Calculated properties

When an O atom (of a hydroxyl; neighbours Ga at 1.87 Å (which has 4 O), Zn at 2.09 Å (4 O), Zn at 2.09 Å (4 O); H at 1.000 Å; 1.0 Å from the defect) at interstitial H (charge +1; as a hydroxyl; nearest metals Ga at 2.5 Å, Zn at 2.5 Å, Zn at 2.5 Å, Zn at 2.6 Å and Ga at 3.0 Å) in amorphous-phase InGaZnO<sub>4</sub> is calculated with r2SCAN meta-GGA (remark: not checked against measurements; a learned potential made the glass; without the cell's charged background, about 0.2 eV higher per unit of positive charge; with the core hole its sign may differ), the initial-state chemical shift of the O 1s binding energy from its mean in the defect-free film is 1.45 eV and the defect-induced initial-state shift in the O 1s binding energy of the same atom is 1.95 eV.